Simulation summary

Task: estimate the r²SCAN+rVV10 result for the reaction Sn-O + NH3 → Sn-NH2 + H-O of one molecule with one Sn-O bond in a-SnO2 (at one 2.12 Å bond picked as typical, with the attacked Sn bonded to 6 O, and the leaving O to 4 Sn at angles of 95°, 100° and 117° to the bond, with the molecule beside it, before it reacts) (remark: a learned potential made the glass; other bonds change too).
Answer: distance of the departing oxygen atom from the attacked tin atom 2.06 Å, interatomic distance from the attacked Sn center to the N of the reacting molecule 3.12 Å, distance between the attacking molecule's nitrogen and the transferring hydrogen 1.05 Å and d(O_leaving–H_transferred) 2.57 Å